formula	space group	method	result
ordered Al0.5Ga0.5BAs2	No. 111	PBEsol	hole eff. mass (directional harmonic avg.) 0.198 m_e; G_Hill 63.83 GPa; VRH Young's modulus 156.7 GPa; C11 149.5 GPa; C12 66.26 GPa
YbGeP2	No. 156	RPBE	density of states N(E) averaged over approximately EF ± 0.2 eV 1.337 states/eV per atom; average Fermi velocity 1.241 10⁵ m/s